Computed values

formula  space group  functional  remark  result
AlMnY  Imma  r2SCAN+rVV10  -  max. atomic moment 3.80 Bohr magnetons; saturation magnetisation μ_0M_s 0.00 T; absolute DOS spin polarization at E_F 0.00 %; energy change from FM to the most stable non-FM ordering -63 meV per magnetic atom
copper chromium selenophosphate  C2  r2SCAN+rVV10  the magnetic order is undecided  max. atomic moment 2.92 Bohr magnetons; saturation magnetisation μ_0M_s 0.16 T; energy change from FM to the most stable non-FM ordering 0.0 meV per magnetic atom
Hf3Sc2N4  P-3m1  DFT-r2SCAN  -  max. atomic moment 0.12 Bohr magnetons; saturation magnetisation μ_0M_s 0.00 T; absolute DOS spin polarization at E_F 0.00 %; energy change from FM to the most stable non-FM ordering -17.3 meV per magnetic atom
Mo7Ca8Ba8TeF56  P1  r2SCAN+U  the magnetic order is undecided  max. atomic moment 1.74 Bohr magnetons; saturation magnetisation μ_0M_s 0.21 T; energy change from FM to the most stable non-FM ordering 0.0 meV per magnetic atom
ReNi12Ca7O32  Cm  r2SCAN+U  the magnetic order is undecided  max. atomic moment 0.97 Bohr magnetons; saturation magnetisation μ_0M_s 0.10 T; energy change from FM to the most stable non-FM ordering 0.0 meV per magnetic atom
Mn3Ga2Al2  C2/m  DFT-r2SCAN  -  max. atomic moment 3.25 Bohr magnetons; saturation magnetisation μ_0M_s 0.00 T; absolute DOS spin polarization at E_F 0.00 %; energy change from FM to the most stable non-FM ordering -84 meV per magnetic atom
Fe8Cu16Si7AsSe32  C2  DFT-r2SCAN  -  max. atomic moment 3.30 Bohr magnetons; saturation magnetisation μ_0M_s 0.00 T; energy change from FM to the most stable non-FM ordering -21 meV per magnetic atom
TaZr7O16  P1  DFT-r2SCAN  -  max. atomic moment 0.29 Bohr magnetons; saturation magnetisation μ_0M_s 0.04 T
Heusler Ni2LiGe  -  DFT-r2SCAN  the magnetic order is undecided  max. atomic moment 0.12 Bohr magnetons; saturation magnetisation μ_0M_s 0.06 T; absolute DOS spin polarization at E_F 24 %; energy change from FM to the most stable non-FM ordering 0.0 meV per magnetic atom
AlFeMn2  Imm2  DFT-r2SCAN  -  max. atomic moment 3.23 Bohr magnetons; saturation magnetisation μ_0M_s 0.00 T; absolute DOS spin polarization at E_F 0.00 %; energy change from FM to the most stable non-FM ordering -63 meV per magnetic atom
Ti7MoC16O48  P-1  DFT-r2SCAN  the magnetic order is undecided  max. atomic moment 1.02 Bohr magnetons; saturation magnetisation μ_0M_s 0.03 T; energy change from FM to the most stable non-FM ordering 0.0 meV per magnetic atom
Re2NiBa4O12  R3m  DFT-r2SCAN  the magnetic order is undecided  max. atomic moment 1.61 Bohr magnetons; saturation magnetisation μ_0M_s 0.09 T; energy change from FM to the most stable non-FM ordering 0.0 meV per magnetic atom
TaMnLaSrO6  P21  DFT-r2SCAN  -  max. atomic moment 4.15 Bohr magnetons; saturation magnetisation μ_0M_s 0.00 T; energy change from FM to the most stable non-FM ordering -8 meV per magnetic atom
Ca5Ge3O  I4/mcm  DFT-r2SCAN  -  max. atomic moment 0.13 Bohr magnetons; saturation magnetisation μ_0M_s 0.00 T; absolute DOS spin polarization at E_F 0.00 %; energy change from FM to the most stable non-FM ordering -13 meV per magnetic atom
HfNi2Si  P63/mmc  DFT-r2SCAN  the magnetic order is undecided  max. atomic moment 0.07 Bohr magnetons; saturation magnetisation μ_0M_s 0.03 T; absolute DOS spin polarization at E_F 15 %; energy change from FM to the most stable non-FM ordering 0.0 meV per magnetic atom
molybdenum trichloride  P-31c  r2SCAN+U+rVV10  -  max. atomic moment 2.13 Bohr magnetons; saturation magnetisation μ_0M_s 0.00 T; energy change from FM to the most stable non-FM ordering -13 meV per magnetic atom